DFT results

## the first intermediate in the aqueous cleavage of the Ge-N bond of Ge(OH)3-NHGe(OH)3 (a cluster model of the oxidised surface of a nitride of Ge) by OH⁻, 3 further explicit waters, etchant at 1 mol/L, associative path; at this point: adduct
B3LYP-D4/C-PCM results
Ge–N distance to the leaving group: 1.863 Å